Computed values

rutile tin(IV) oxide (P4<sub>2</sub>/mnm, tetragonal), Ca on the Sn site, charge -1, spin 1/2, about Cs symmetry, nucleus: Sn with 6 O at 2.05 to 2.07 Å, 4.72 Å from the atom with the most spin, mean of 2 alike
functional: PBEsol on HSE06 geometries
remark: the isotropic part lacks core polarization
isotropic ¹¹⁹Sn hyperfine coupling a: 27.3 MHz
axial ¹¹⁹Sn hyperfine coupling b (A∥ = a + 2b): -0.26 MHz